DFT results

tetragonal Ru₂SnY₅ (I4/mcm, no. 140)
functional: r2SCAN
remark: metallic, and in good metals electrons carry most of the heat
bulk over shear modulus: 2.72
longitudinal sound speed: 3.91 km/s
transverse sound speed: 1.94 km/s
mean sound speed: 2.18 km/s
Debye temperature: 221 K
minimum lattice thermal conductivity: 0.50 W/(m K)

RbClO4 (Pnma)
functional: r2SCAN
bulk over shear modulus: 2.64
longitudinal sound speed: 3.01 km/s
transverse sound speed: 1.51 km/s
mean sound speed: 1.69 km/s
Debye temperature: 197 K
minimum lattice thermal conductivity: 0.51 W/(m K)